Computed values

non-crystalline InGaZnO4 formed by cooling at 270 kelvin per picosecond, O atom (bonded to 2 In and 1 Ga at 1.90 to 2.24 Å), pristine, quenched model 4 by LAK on r2SCAN geometries (remark: such values missed their lab check; a learned potential made the glass) → nuclear quadrupole coupling constant C_Q of ¹⁷O 4.53 MHz